| Formula | Case | Method | Result |
|---|---|---|---|
| [Sn(HSO₄)(H₂O)₄]⁺ in aqueous solution | roughly square pyramidal, singlet, ligand bound by 1 sulfuryl O, protonated at sulfuryl O; ligand, in any protonation state: sulfate | ωB97M-V/SMD//B3LYP-D4 with no outer waters | IAO charge on Sn 1.25 e; intrinsic atomic orbital charge on the hydrogen sulfate ligand -0.83 e; average net charge per water ligand from IAO population analysis 0.14 e; IAO charge on the most positive H 0.444 e |
| aqueous [Sn(CH2N5)(CH3N5)(OH)] | distorted trigonal pyramidal, singlet, ligand bound by 2 ring N, protonated at ring N; ligand, in any protonation state: 5-aminotetrazolate | ωB97M-V/SMD//B3LYP-D4 with no outer waters | IAO charge on Sn 1.05 e; IAO charge on the CH₂N₅ ligand -0.71 e; IAO charge on the CH₃N₅ ligand 0.20 e; IAO charge on the hydroxide ligand -0.55 e; IAO charge on the most positive H 0.391 e |